First-principles data

Within SevenNet-0 (machine-learned potential), orthorhombic MgCuO2 in Cmme (uniaxial strain ∥ [010]: -3%) is found to have a lowest zone-center optical phonon frequency (negative if imaginary) of 113.1 cm-1.
cubic K4AuCl3 in Pm-3m was studied in r²SCAN, where its atomic volume equals 32.7 Å³/atom.